formula, space group, method, computed band gap [eV], measured
InTlCsCl3, No. 12, HSE06, 2.12, -
NbUO5, No. 17, HSE06, 3.11, -
CaSr2SbO6, No. 14, HSE06, 0.41, -
Cs2RbKI4, P2/m, HSE06, 4.93, -
Bi2Se, P-3m1, HSE06, 0.00, -
Zn3V2, No. 139, r²SCAN, 0.00, -
Ba2CaTeO6, Fm-3m, HSE06, 5.22, -
LaF3, No. 194, HSE06, 9.46, LaF3 (P-3c1): band gap 9.7 eV
Cu9Ti2O6(B2O5)2(BO3)2, P-1, r²SCAN+U, 1.98, -
FeCePb2O6, No. 146, HSE06, 0.92, -
PuCoBr6, No. 12, r²SCAN+U+rVV10, 0.92, -
MoTi4Ba5O15, No. 65, r²SCAN+U, 0.00, -
PdSc6S4, Cmcm, HSE06, 0.00, -
C26H16N4O4, No. 2, HSE06, 2.41, -
CsMgPO4, Pnma, HSE06, 6.29, -
OsCu3Cl8, No. 21, HSE06, 0.22, -